Formula  System  Method  Remark  EF − EC (rigid-band approximation, undoped host at the same electron concentration) [eV]  D(EF) for rigid bands of the pure host at matched electron density [per eV per cm³]
cubic BN (F-43m) with Se on 6.25% of the N sites (5.3×10²¹ cm⁻³)  periodic array of neutral dopants, at the undoped r2SCAN lattice, no spin-orbit coupling  r²SCAN  not checked against measurements  1.126  8e+21
wurtzite CdSe (P6₃mc) in which 2.78% of the Se sites hold Cl, a dopant density of 4.9×10²⁰ cm⁻³  neutral dopants in a periodic supercell, lattice constants fixed at the undoped r2SCAN+rVV10 values, without SOC  LAK on r2SCAN geometries  not checked against measurements  1.016  1.1e+21